Computed values

Formula, System, Functional, Remark, Result
dissociation of adsorbed Mo(NH3)P(PF3)3 into adsorbed Mo(NH3)(PF3)3 and P on Mo/N-terminated β-Mo2N(001), -, harmonic transition-state theory on optB88-vdW//rev-vdW-DF2, "the same calculation in rev-vdW-DF2 missed its lab check on barriers; the barrier may be too low, as DFT didn't follow the whole path", "log10 of the forward rate constant in s⁻¹ (200 °C) 9.5; log10 of the forward rate constant in s⁻¹ (300 °C) 9.9; log10 of the forward rate constant in s⁻¹ (400 °C) 10.2; log10 of the backward rate constant in s⁻¹ (300 °C, per site at unit coverages) 4.6"
reaction AlH3(N(CH3)3)* → AlH2(N(CH3)3)* + H* on Al-terminated Al3Ta(110) precovered with 17.2 Al per nm², surface cell area 1.4 nm², harmonic transition-state theory on rev-vdW-DF2, "this method missed its lab check on clean surfaces' barriers; may be too fast, as any rise to the separated fragments isn't counted", log10 of the forward rate constant in s⁻¹ (200 °C) 10.2; log10 of the forward rate constant in s⁻¹ (300 °C) 10.7; log10 of the forward rate constant in s⁻¹ (400 °C) 11.1; log10 of the reaction probability per collision from the gas (300 °C) -0.6
the reaction Al(C2H5)3* → Al(C2H5)2* + C2H5* on Al/Sc-terminated Al3Sc(111) precovered with 5.2 I per nm², 1.16 nm² cell, harmonic transition-state theory on r2SCAN+rVV10//rev-vdW-DF2, "the same calculation in rev-vdW-DF2 missed its lab check on clean surfaces' barriers; the saddle has no imaginary mode on a rigid slab; may be too fast, as any rise to the separated fragments isn't counted", log10 of the forward rate constant in s⁻¹ (200 °C) 6.9; log10 of the forward rate constant in s⁻¹ (300 °C) 7.7; log10 of the forward rate constant in s⁻¹ (400 °C) 8.3
the reaction cyclo[CH2CHCHCH2CHCHCHCH]* → cyclo[CH2CHCHCHCHCHCHCH]* + H* on Rh(100), -, harmonic transition-state theory on rev-vdW-DF2, this method missed its lab check on barriers, "log10 of the forward rate constant in s⁻¹ (200 °C) 7.3; log10 of the forward rate constant in s⁻¹ (300 °C) 8.3; log10 of the forward rate constant in s⁻¹ (400 °C) 9.0; log10 of the backward rate constant in s⁻¹ (300 °C, per site at unit coverages) 2.9; log10 of the reaction probability per collision from the gas (300 °C) 0.0"
the reaction MoCp2Cl2* + Al* → MoCp2Cl* + AlCl* on Mo(110) precovered with 14.3 Al per nm², 1.75 nm² cell, harmonic transition-state theory on r2SCAN+rVV10//rev-vdW-DF2, "the same calculation in rev-vdW-DF2 missed its lab check on clean surfaces' barriers; the barrier may be too high, as the path starts above the reactants' lowest state; a lower path, on which other bonds change too, may exist; may be too fast, as any rise to the separated fragments isn't counted", "log10 of the forward rate constant in s⁻¹ (200 °C, per site at unit coverages) 3.6; log10 of the forward rate constant in s⁻¹ (300 °C, per site at unit coverages) 4.8; log10 of the forward rate constant in s⁻¹ (400 °C, per site at unit coverages) 5.7"
the reaction Si2H6* + Cl* → SiH3SiH2* + HCl* on Si-terminated PtSi(011) (axes b < a < c) precovered with 6.3 Cl per nm², 1.58 nm² cell, harmonic transition-state theory on r2SCAN+rVV10//rev-vdW-DF2, "the same calculation in rev-vdW-DF2 missed its lab check on clean surfaces' barriers; the layer rearranges into a higher form than its reference, and a lower one may exist; the barrier may be too high, as the path starts above the reactants' lowest state; the surface itself rearranges", "log10 of the forward rate constant in s⁻¹ (200 °C, per site at unit coverages) -5.1; log10 of the forward rate constant in s⁻¹ (300 °C, per site at unit coverages) -2.2; log10 of the forward rate constant in s⁻¹ (400 °C, per site at unit coverages) -0.1"
reaction Ni(CH2CHCH)(Cp)* → Ni(Cp)* + CH2CHCH* on Al-terminated Ni2Al3(10-11), -, harmonic transition-state theory on optB88-vdW//rev-vdW-DF2, the same calculation in rev-vdW-DF2 missed its lab check on barriers, "log10 of the forward rate constant in s⁻¹ (200 °C) 11.6; log10 of the forward rate constant in s⁻¹ (300 °C) 11.9; log10 of the forward rate constant in s⁻¹ (400 °C) 12.0; log10 of the backward rate constant in s⁻¹ (300 °C, per site at unit coverages) 3.9"
surface reaction HfI4(a) → HfI3(a) + I(a) on the Si termination of HfSi(210) (unit cell axes b < c < a), -, harmonic transition-state theory on RPBE//rev-vdW-DF2, -, "log10 of the forward rate constant in s⁻¹ (200 °C) 9.9; log10 of the forward rate constant in s⁻¹ (300 °C) 10.3; log10 of the forward rate constant in s⁻¹ (400 °C) 10.6; log10 of the backward rate constant in s⁻¹ (300 °C, per site at unit coverages) 8.8; log10 of the reaction probability per collision from the gas (300 °C) 0.0"
step CH2CH* → CH2* + CH* on the (001) surface of η2-CuAl (b < c < a) with Al/Cu termination, -, harmonic transition-state theory on rev-vdW-DF2, this method missed its lab check on barriers, "log10 of the forward rate constant in s⁻¹ (200 °C) -4.4; log10 of the forward rate constant in s⁻¹ (300 °C) -1.3; log10 of the forward rate constant in s⁻¹ (400 °C) 0.9; log10 of the backward rate constant in s⁻¹ (300 °C, per site at unit coverages) -1.8"
decomposition of chemisorbed or physisorbed RuHCl3 to surface-bound RuCl3 and H on Al/Ru-terminated RuAl(110), -, harmonic transition-state theory on r2SCAN+rVV10//rev-vdW-DF2, the same calculation in rev-vdW-DF2 missed its lab check on barriers; the slab's lower magnetic state isn't used, "log10 of the forward rate constant in s⁻¹ (200 °C) 11.7; log10 of the forward rate constant in s⁻¹ (300 °C) 12.0; log10 of the forward rate constant in s⁻¹ (400 °C) 12.1; log10 of the backward rate constant in s⁻¹ (300 °C, per site at unit coverages) 11.9"
reaction SiH3Cl* → SiH2Cl* + H* on Si-terminated CoSi2(111) precovered with 1.3 iPr-amd per nm², "1.49 nm² cell, iPr-amd: N,N'-diisopropylacetamidinate", harmonic transition-state theory on rev-vdW-DF2, this method missed its lab check on clean surfaces' barriers; DFT didn't follow the whole path, "log10 of the forward rate constant in s⁻¹ (200 °C) 6.6; log10 of the forward rate constant in s⁻¹ (300 °C) 7.5; log10 of the forward rate constant in s⁻¹ (400 °C) 8.2; log10 of the backward rate constant in s⁻¹ (300 °C, per site at unit coverages) 0.2"
reaction Si2Cl6* → 2 SiCl3* on Mo/Si-terminated tetragonal MoSi2(110), -, harmonic transition-state theory on rev-vdW-DF2, "this method missed its lab check on barriers; the barrier may be too low, as DFT didn't follow the whole path; it probably has a faster way to split", "log10 of the forward rate constant in s⁻¹ (200 °C) 10.2; log10 of the forward rate constant in s⁻¹ (300 °C) 10.6; log10 of the forward rate constant in s⁻¹ (400 °C) 10.9; log10 of the backward rate constant in s⁻¹ (300 °C, per site at unit coverages) 0.3; log10 of the reaction probability per collision from the gas (300 °C) 0.0"